First-principles data

| crystal | space group | system | functional | remark | result | observed |
|---|---|---|---|---|---|---|
| orthorhombic TaCo (010) | Cmcm | d_slab = 12.4 Å | hybrid DFT (HSE06) | - | density of states within about 0.2 eV of the Fermi level 0.510 states/eV per atom | - |
| tetragonal VWPd | P4/nmm | - | PET-OMat-S (machine-learned potential) | - | bulk modulus 190 GPa | - |
| rutile (TiO₂) | - | chromium atom occupying a titanium lattice site, 1 out of 8 | PBEsol+SOC | - | net spin moment of the cell 1.999 μB; largest spin moment on one atom 1.890 μB; largest orbital moment on one atom, in size 0.075 μB | - |
| LaZr2CrN4 | P21/m | - | DFT (r2SCAN) | - | lattice constant a 3.302 Å; lattice constant b 11.09 Å; lattice constant c 5.873 Å | - |
| trigonal Mg₃Cd₃S₄Te₂ | P3m1 | bismuth atom occupying a tellurium lattice site (next to 1 Cd and 3 Mg), 1 out of 8 | DFT (LDA) | doubtful: the moment doesn't fit the electron count, so bands are partly filled on this k-mesh | computed gap between filled and empty levels 0.000 eV | - |
| tetragonal Ru₂Al₃ | I4/mmm | gallium atom occupying a ruthenium lattice site, 1 out of 18 | r²SCAN+SOC | doubtful | substitution energy 1.62 eV | - |
| rhombohedral La₂PbI₂ | R3̄m | freestanding sheet, 2 monolayers | r²SCAN+rVV10+SOC | - | ionization potential 4.23 eV | - |
| akimotoite (MgSiO₃) | - | - | r²SCANh | - | computed widest gap near the Fermi level 8.027 eV; computed gap between filled and empty levels 8.027 eV | MgSiO3 (enstatite, Pbca): band gap 8.8 eV (300 K, normal-incidence specular reflectance) |
| monoclinic ScCu₉Al₂ | C2/m | neutral copper-on-aluminum antisite, 36-atom supercell, elemental reference states | DFT (PBEsol) | - | formation energy 0.86 eV | - |
| β-Ti₃Au | Pm3̄n | tantalum atom occupying a gold lattice site, 1 out of 8 | DFT (r2SCAN) | - | lattice constant a 5.097 Å; mean distance from the doped site to its 12 nearest neighbours 2.844 Å; change in volume per atom 0.773 % | - |
| orthorhombic Ga₃AlP₃Sb | Amm2 | - | HISS | - | computed widest gap near the Fermi level 1.229 eV; computed gap between filled and empty levels 1.229 eV | - |
| L12 Ni₃Ge | - | bismuth atom occupying a germanium lattice site, 1 out of 8 | optB86b-vdW | - | density of states within about 0.4 eV of the Fermi level 0.634 states/eV per atom | - |
| CaLaPTe | R3m | - | r²SCAN+SOC | - | hole mass (harmonic mean over directions) 0.358 m_e | - |
| Ti3Cu2O | P4132 | (001) surface, 10.0 Å film | BEEF-vdW | doubtful: it includes the strain energy of another functional's geometry | surface energy 2.02 J/m² | - |
| trigonal Ca₂Pd₄InSn | P3̄m1 | neutral tin-site vacancy, cell size N_atoms = 32 | DFT (PBEsol) | - | density of states within about 0.4 eV of the Fermi level 0.461 states/eV per atom | - |
| orthorhombic SrGeOSe₂ (100) | P2₁2₁2₁ | d_slab = 9.3 Å | BEEF-vdW | - | ionization potential 5.66 eV | - |